{"compound": "Mg4Pd3Cu", "space_group": "C2/m", "method": "HSE06", "calculated band gap [eV]": 0.00}
{"compound": "Sc2Se3", "space_group": "P21/m", "system": "(010) surface, 5.7 Å film", "method": "HSE06", "calculated band gap [eV]": 2.08, "observed": "bulk Sc2Se3 (Fddd): band gap = 2.13 eV"}
{"compound": "HgZn2SSe2", "space_group": "Cm", "system": "(010) surface, 6.0 Å film", "method": "HISS", "calculated band gap [eV]": 2.81}
{"compound": "HfSn2GeO8", "space_group": "Immm", "system": "(010) facet, 10.0 Å slab", "method": "mBEEF", "calculated band gap [eV]": 1.46}
{"compound": "Cs2RbNbOF5", "space_group": "I4mm", "system": "(100) facet, 13.3 Å slab", "method": "AM05", "calculated band gap [eV]": 0.00}
{"compound": "V3Ru", "space_group": "Cmcm", "system": "(001) facet, 10.4 Å slab", "method": "HSE06", "calculated band gap [eV]": 0.00}
{"compound": "TaNb7", "space_group": "I4/mmm", "system": "(100) surface, 11.6 Å film", "method": "WC", "calculated band gap [eV]": 0.00}
{"compound": "arsenopyrite-type FeAsTe", "system": "(010) facet, 6.0 Å slab", "method": "HSEsol", "calculated band gap [eV]": 1.14}